YCoGe2 in Cmcm
functional: DFT (r2SCAN)
ρ: 6.94 g/cm³
ΔE vs. competing phases: 9 meV atom⁻¹
atomisation energy per atom: 4.76 eV/atom
total DOS at the Fermi energy: 0.43 per eV per atom

monoclinic CsAgTe3(011) in C2/c
functional: r²SCAN+rVV10
E_surf: 0.3 J m⁻²